{"compound": "ditungsten nitride (W2N)", "space_group": "P6_3/mmc", "method": "DFT (r2SCAN)", "lowest optical phonon frequency at Γ (imaginary shown as negative) [cm^-1]": 43.62}
{"compound": "BaMg2O3", "space_group": "Immm", "system": "at 2 GPa", "method": "DFT (PBEsol)", "lowest optical phonon frequency at Γ (imaginary shown as negative) [cm^-1]": 112.8, "direction-averaged lattice contribution to the thermal conductivity at 300 K [W/m-K]": 10.24, "direction-averaged lattice contribution to the thermal conductivity at 300 K with every element isotopically pure [W/m-K]": 10.45}
{"compound": "InScO3", "space_group": "R3c", "method": "DFT (PBEsol)", "lowest optical phonon frequency at Γ (imaginary shown as negative) [cm^-1]": 140.8, "mean clamped-ion dielectric constant": 4.800, "mean linear expansion coefficient α at 300 K [ppm/K]": 6.294, "CTE perpendicular to c at 300 K [ppm/K]": 6.011, "linear thermal expansion coefficient parallel to the c axis at 300 K [ppm/K]": 6.859, "Grüneisen γ(300 K)": 1.211}
{"compound": "RbK5P2", "space_group": "P3m1", "method": "Hartree-Fock", "lowest optical phonon frequency at Γ (imaginary shown as negative) [cm^-1]": 49.61}